DFT results

crystal; space group; system; method; remark; result
LaTe; -; (001) film, about 10 Å thick, with Ce for the outermost La; WC; -; "density of states within about 0.2 eV of the Fermi level 3.993 states/eV per atom; largest spin moment on one atom 0.000 μB"
BaTeS2; P-421m, tetragonal; -; PBEsol; doubtful; mean electron mass 0.80 m_e
(100) TiNbO4 surface; I-4m2, tetragonal; 7.9 Å film; HSE03; -; calculated band gap 0.0 eV
(11-20) ordered Sn0.75Si0.25 surface; P3m1, trigonal; 8.8 Å film, hydrogen-capped; PBE+D3(BJ); -; electron affinity 3.5 eV
BiSbSe3; R3m, rhombohedral; -; PBEsol+D3(BJ); without LO-TO splitting; top optical phonon 205 cm-1
MgCdCl4; C2/m; Sb substituting for Cd, 1 in 6; PBE+D3; -; "net spin moment of the cell 1 μB; largest spin moment on one atom 0.689 μB"
ordered W0.5Mo0.5S1.5Se0.5; R3m, rhombohedral; -; HSE06@PBE; -; "calculated widest gap near the Fermi level 1.229 eV; calculated gap between filled and empty levels 1.229 eV"
SnGeSi4; Cm, monoclinic; -; PET-OMAD-S (machine-learned potential); -; lowest optical phonon at the zone centre (negative if imaginary) 72.90 cm⁻¹